According to r2SCAN+rVV10, AgMn₂GeTe₄ (I4̄2m) (for T = 300 K) has an upper cut-off frequency enclosing 50% of the integrated spectral thermal conductivity κ(ω) for 100 nm grains of 35 cm-1 and an upper cut-off frequency enclosing 90% of the integrated spectral thermal conductivity κ(ω) for 100 nm grains of 91 cm-1.
According to r2SCAN, the lanthanum magnesium hydride LaMg₂H₇ (P4₁2₁2) (for T = 300 K) has an upper cut-off frequency enclosing 50% of the integrated spectral thermal conductivity κ(ω) for 100 nm grains of 74 cm-1 and an upper cut-off frequency enclosing 90% of the integrated spectral thermal conductivity κ(ω) for 100 nm grains of 201 cm-1.
At the r2SCAN level, the lithium strontium tantalum nitride Li₃Sr₂TaN₄ (Pnnm) (for T = 300 K) shows an upper cut-off frequency enclosing 50% of the integrated spectral thermal conductivity κ(ω) for 100 nm grains of 54 cm-1 and an upper cut-off frequency enclosing 90% of the integrated spectral thermal conductivity κ(ω) for 100 nm grains of 163 cm-1.
According to r2SCAN, the zinc aluminum chromium sulfide ZnAlCrS₄ (Imma) (for T = 600 K) has an upper cut-off frequency enclosing 50% of the integrated spectral thermal conductivity κ(ω) for 100 nm grains of 79 cm-1 and an upper cut-off frequency enclosing 90% of the integrated spectral thermal conductivity κ(ω) for 100 nm grains of 193 cm-1.
At the r2SCAN+U level, the magnesium chromium vanadium oxide Mg₂CrV₃O₈ (R3̄) (for T = 600 K) shows an upper cut-off frequency enclosing 50% of the integrated spectral thermal conductivity κ(ω) for 100 nm grains of 114 cm-1 and an upper cut-off frequency enclosing 90% of the integrated spectral thermal conductivity κ(ω) for 100 nm grains of 290 cm-1.
According to r2SCAN, SrSm2Al2O7 (I4/mmm) (at 300 K) has an upper cut-off frequency enclosing 50% of the integrated spectral thermal conductivity κ(ω) for 100 nm grains of 138 cm-1 and an upper cut-off frequency enclosing 90% of the integrated spectral thermal conductivity κ(ω) for 100 nm grains of 481 cm-1.
According to r2SCAN+U, GeV₂O₆ (P1̄) (for T = 600 K) has an upper cut-off frequency enclosing 50% of the integrated spectral thermal conductivity κ(ω) for 100 nm grains of 132 cm-1 and an upper cut-off frequency enclosing 90% of the integrated spectral thermal conductivity κ(ω) for 100 nm grains of 364 cm-1.
At the r2SCAN+rVV10 level, ZrTiS6 (Pm) (at 300 K) shows an upper cut-off frequency enclosing 50% of the integrated spectral thermal conductivity κ(ω) for 100 nm grains of 85 cm-1 and an upper cut-off frequency enclosing 90% of the integrated spectral thermal conductivity κ(ω) for 100 nm grains of 167 cm-1.
According to r2SCAN, Mn2GaCr3S8 (R-3m) (at 600 K) has an upper cut-off frequency enclosing 50% of the integrated spectral thermal conductivity κ(ω) for 100 nm grains of 70 cm-1 and an upper cut-off frequency enclosing 90% of the integrated spectral thermal conductivity κ(ω) for 100 nm grains of 186 cm-1.
According to r2SCAN, ZnSiAsP (Cc) (for T = 600 K) has an upper cut-off frequency enclosing 50% of the integrated spectral thermal conductivity κ(ω) for 100 nm grains of 68 cm-1 and an upper cut-off frequency enclosing 90% of the integrated spectral thermal conductivity κ(ω) for 100 nm grains of 171 cm-1.
At the r2SCAN+rVV10 level, ordered BaSe₀.₂₅S₀.₇₅ (Cmmm) (for T = 300 K) shows an upper cut-off frequency enclosing 50% of the integrated spectral thermal conductivity κ(ω) for 100 nm grains of 56 cm-1 and an upper cut-off frequency enclosing 90% of the integrated spectral thermal conductivity κ(ω) for 100 nm grains of 105 cm-1.
At the r2SCAN level, intermetallic CoGa₃ (P4₂/mnm) (for T = 300 K) shows an upper cut-off frequency enclosing 50% of the integrated spectral thermal conductivity κ(ω) for 100 nm grains of 70 cm-1 and an upper cut-off frequency enclosing 90% of the integrated spectral thermal conductivity κ(ω) for 100 nm grains of 244 cm-1.